Simulation summary

[r2SCAN+rVV10] Pm-3m LaAlO3(110) on Fm-3m ZrN(100) (remark: carriers leaked into the film; an idealized interface; this method failed its lab check): frozen-ion inverse interfacial capacitance = 1.4 m²/F, added EOT (electronic response only) = 0.5 angstrom
[r2SCAN+rVV10] HfO2(110) [Fm-3m] (distorted by relaxation) deposited on Fe(110) [Im-3m] (remark: an idealized interface; this method failed its lab check): frozen-ion inverse interfacial capacitance = -0.9 m²/F, added EOT (electronic response only) = -0.3 angstrom
[r2SCAN+rVV10] MgO(100) [Fm-3m] deposited on Au(100) [Fm-3m] (remark: an idealized interface; this method failed its lab check): frozen-ion inverse interfacial capacitance = -0.9 m²/F, added EOT (electronic response only) = -0.3 angstrom
[r2SCAN+rVV10] SrF2(110) [Fm-3m] deposited on SrRuO3(100) [Pnma] (remark: an idealized interface; this method failed its lab check): frozen-ion inverse interfacial capacitance = 3.3 m²/F, added EOT (electronic response only) = 1.1 angstrom
[r2SCAN+rVV10] BaTiO3(110) [P4mm] (distorted by relaxation) deposited on 1L-MoSe2 (remark: carriers leaked into the film; an idealized interface; this method failed its lab check): frozen-ion inverse interfacial capacitance = 9.2 m²/F, added EOT (electronic response only) = 3.2 angstrom
[r2SCAN+rVV10] ZrO2(110) [P2_1/c] deposited on Au(100) [Fm-3m] (remark: an idealized interface; this method failed its lab check): frozen-ion inverse interfacial capacitance = 1.3 m²/F, added EOT (electronic response only) = 0.5 angstrom
[r2SCAN+rVV10] HfO2(111) [Fm-3m] (distorted by relaxation) deposited on Ir(111) [Fm-3m] (remark: an idealized interface; this method failed its lab check): frozen-ion inverse interfacial capacitance = 0.1 m²/F, added EOT (electronic response only) = 0.0 angstrom
[r2SCAN+rVV10] P63mc AlN(11-20) on Fm-3m Al(111) (remark: an idealized interface; this method failed its lab check): frozen-ion inverse interfacial capacitance = -0.2 m²/F, added EOT (electronic response only) = -0.1 angstrom
[r2SCAN+rVV10] Ta2O5(100) [C2/c] deposited on Pt(111) [Fm-3m] (remark: an idealized interface; this method failed its lab check): frozen-ion inverse interfacial capacitance = -0.9 m²/F, added EOT (electronic response only) = -0.3 angstrom
[r2SCAN+rVV10] Pnma LaLuO3(100) on P-6m2 WC(10-10) (remark: an idealized interface; this method failed its lab check): frozen-ion inverse interfacial capacitance = 0.5 m²/F, added EOT (electronic response only) = 0.2 angstrom
[r2SCAN+rVV10] Fd-3m MgAl2O4(100) on Pnma SrRuO3(010) (remark: an idealized interface; this method failed its lab check): frozen-ion inverse interfacial capacitance = 5.1 m²/F, added EOT (electronic response only) = 1.8 angstrom
[r2SCAN+rVV10] Al2O3(0001) [R-3c] deposited on Ta(111) [Im-3m] (remark: an idealized interface; this method failed its lab check): frozen-ion inverse interfacial capacitance = -0.5 m²/F, added EOT (electronic response only) = -0.2 angstrom